Calculations on CsLiB2C14 in No. 51 with DFT (r2SCAN) yield a cell volume per atom of 12.1 Å^3/atom.
With DFT (r2SCAN), we obtain for NiAg6Au17 in No. 71 a cell volume per atom of 17.2 Å^3/atom.